{"compound": "methylated amorphous SiO2 as a model for SiOCH, with 2.8 Si–CH3 nm⁻² and 1.4 OH nm⁻²", "system": "reaction O-[C5H13O2Si]* + MoO2Cl2 → O-MoO2Cl* + [C5H13O2Si]Cl at a full inhibitor layer of trimethoxy(propyl)silane (bound by Si(nPr)(OMe)3 + H* → SiC5H13O2* + CH4O; 0.7 per nm²), 1.45 nm² cell, gas at 10 Pa", "method": "transition-state theory on r2SCAN+rVV10", "remark": "not checked against measurements; one patch of a glass that a learned potential made; the slab may have a lower form; with estimated vibrations", "log10 of net reaction events per site per second at 250 °C, disregarding competing reactions": -9.3, "log10 of net reaction events per site per second at 400 °C, disregarding competing reactions": -7.3, "log10 of net reaction events per site per second at 550 °C, disregarding competing reactions": -5.9}
{"compound": "amorphous multicomponent oxide with In, Ga and Zn cations in a mole ratio of 2:1:2", "system": "O atom (bonded to 1 In, 1 Ga and 2 Zn; 2.83 Å from the defect) at an O vacancy (charge +2; the missing O was bonded to 2 In, 1 Ga and 1 Zn; nearest metals Ga at 2.1 Å, Zn at 2.4 Å, In at 2.4 Å, In at 2.6 Å and Ga at 3.2 Å)", "method": "DFT-r2SCAN", "remark": "not checked against measurements; a learned potential made the glass; without the cell's charged background, about 0.2 eV higher per unit of positive charge; with the core hole its sign may differ", "O 1s binding energy shift without final-state effects, relative to the O average in the defect-free film [eV]": 0.44, "initial-state O 1s core-level binding energy shift relative to the same atom in the defect-free structure [eV]": 0.20}
{"compound": "amorphous In-Zn oxide (In:Zn = 1:1)", "system": "In atom (bonded to 6 O; 2.59 Å from the defect) at interstitial H (charge +1; as a hydroxyl; nearest metals In at 2.6 Å, Zn at 2.6 Å, In at 2.7 Å, In at 2.9 Å and In at 3.0 Å)", "method": "DFT-r2SCAN", "remark": "such values missed their lab check, which had only other elements; a learned potential made the glass; includes a lasting rearrangement of the glass", "C_Q (e²qQ/h) of ¹¹⁵In [MHz]": -201, "quadrupolar asymmetry parameter ηQ": 0.60}
{"compound": "diffusion of the interstitial H along the Σ5 (310)[001] symmetric tilt grain boundary in diamond-cubic Si", "system": "charge +1", "method": "DFT-r2SCAN", "remark": "not checked against measurements; no finite-size charge correction", "migration energy along [001] [eV]": 0.82, "migration energy along [1-30] [eV]": 0.78, "migration barrier along the easiest direction, referenced to bulk [eV]": 0.30}